DFT results

| Crystal | Case | Method | Remark | Result |
|---|---|---|---|---|
| the reaction SiCl2F2* → SiClF2* + Cl* on Si-terminated tetragonal WSi2(112) | - | optB88-vdW//rev-vdW-DF2 | not checked against measurements | energy change of the surface reaction, each species adsorbed on its own -1.33 eV |
| Ru(0001) with 6.0 Cl per nm² on its terrace | etch step *RuO3 + *Cl → RuO3Cl(g) (the Ru is an adatom, and takes Cl from the terrace), 1.01 nm² cell | r²SCAN+rVV10 | not checked against measurements; the open-shell product is less sure | ΔE_r for forming the separated products 5.51 eV; ΔE_des of the volatile product from its most stable adsorbed configuration located 5.07 eV |
| the reaction CNH2* → NH2* + C* on W(110) | - | optB88-vdW//rev-vdW-DF2 | not checked against measurements | energy change of the surface reaction, each species adsorbed on its own -0.83 eV |
| amorphous SiO2 with 4.1 OH/nm² | reaction [CH3O3S]* + Hf(NMe2)4 → NMe2* + [CH3O3S]Hf(NMe2)3 (Hf(NMe2)4 = tetrakis(dimethylamido)hafnium) at a full inhibitor layer of methanesulfonic acid (bound by MeSO3H + OH* → CH3SO3* + H2O; 3.4 per nm²), less one molecule per cell,, surface cell area 1.45 nm² | optB88-vdW//r²SCAN+rVV10 | not checked against measurements; one patch of a glass that a learned potential made; the slab has a lower form | E(adsorbed products) − E(separated reactants) -1.48 eV |